Computed values

- LiNi2P2 in I4/mmm, no. 139, cell and coordinates from the r²SCAN meta-GGA: HSE06 mean Fermi velocity 6.22 ×10⁵ m/s
- gaseous ZrCl3(NC4H8), name: trichloro(pyrrolidino)zirconium: binary-encounter-Bethe (BEB) theory on Hartree-Fock orbitals with an ωB97M-V threshold (remark: not checked against measurements; Hartree-Fock's electronic state may differ from DFT's) total electron-impact ionization cross section at 70 eV 23.8 Å², total electron-impact ionization cross section at 100 eV 23.3 Å², total electron-impact ionization cross section at 200 eV 18.5 Å², total electron-impact ionization cross section at 500 eV 10.8 Å², total electron-impact ionization cross section at 1000 eV 6.55 Å²
- Si_Te in free-standing monolayer 2H-MoTe2: HSE06 (remark: not checked against measurements) formation energy when neutral (from diamond-structure Si and solid Te) 1.57 eV
- unsupported (111) nanosheet comprising 3 cationic layers of orthorhombic Pca21-HfO2, polar c direction, relaxed lateral lattice parameters, as-cut area basis, both faces bare: r²SCAN+rVV10 (remark: not checked against measurements; the k-mesh can miss a band edge) electron affinity (from the bulk band edge, polarization's positive face) 1.70 eV, electron affinity (from the bulk band edge, polarization's negative face) 3.09 eV
- dissociation of SiH2Br* into SiH2* and Br* on the Si-terminated TiSi(210) surface (lattice parameters b < c < a): r²SCAN+rVV10//rev-vdW-DF2 (remark: the same calculation in rev-vdW-DF2 missed its lab check) activation barrier from the adsorbed reactant 0.09 eV
- SiOCN (amorphous, 11 at% H, model formula Si40O40N18C10H14), reaction Si-C + HF → Si-F + H-C of one molecule with one Si-C bond, attack on one representative Si center with 2 O, 1 N and 1 C neighbors, breaking its 1.86 Å bond to C with 2 H and 2 Si neighbors at 109°, 110° and 112° to that bond: rev-vdW-DF2 on r²SCAN+rVV10 geometries (remark: the same calculation in r2SCAN+rVV10 missed its lab check on reaction energies; the glass is a bond-switching model) reaction energy (from the free gas and the empty glass, negative if favourable) -0.56 eV
- cassiterite (stannic oxide), point defect Al_Sn, charge 0, spin 1/2, about C2v symmetry, nucleus: Sn with 6 O at 2.06 to 2.09 Å, 4.86 Å from the atom with the most spin, mean of 4 alike: DD-PBE0 on HSE06 geometries (remark: the isotropic part lacks core polarization) isotropic ¹¹⁹Sn hyperfine coupling a 11.0 MHz, axial ¹¹⁹Sn hyperfine coupling b (A∥ = a + 2b) -0.60 MHz
- Al,Ta co-doped antipolar orthorhombic Pbca HfO2 with 6.25% Al and 6.25% Ta on the cation sites, cell and ions relaxed to zero stress, single Hf28Al2Ta2O64 SQS cell: r²SCAN+rVV10 (remark: not checked against measurements) calculated band gap (counting any defect levels) 4.2 eV